compound & symmetry & system & method & remark & result \\
\hline
SrAuZn2Si & Fmm2 & - & vdW-DF & - & atomic volume 21.4 A^3/atom \\
niobium disilicide & Cmcm, orthorhombic & ε$_{biax}$ = -1.2% in the (001) plane & HSE06 & without LO-TO splitting & highest optical phonon frequency at Γ 453 cm-1 \\
ordered Ga$_{0.5}$Al$_{0.5}$N & P4/mmm, tetragonal & uniaxially strained by +1.5% along [100] & r2SCAN & - & computed band-gap energy 1.64 eV \\
Cd3Zn3SeTe5 & P3m1 & at 2 GPa & HSE06 & - & dilatation ΔV/V -4.114 % \\
Mg2C & Fm-3m & - & LDA & - & computed band-gap energy 0.76 eV \\
HfPdCuIn & F-43m & - & r2SCAN+D3(BJ)-ATM+SOC & - & computed band-gap energy 0.00 eV \\
YZrTe & P4/nmm & - & r2SCAN & - & intrinsic resistivity at 300 K 21.2 μΩ cm \\
BaSb$_{2}$O$_{4}$ & R$\bar{3}$m, rhombohedral & - & r2SCAN+D4 & - & formation energy per atom -1.84 eV/atom \\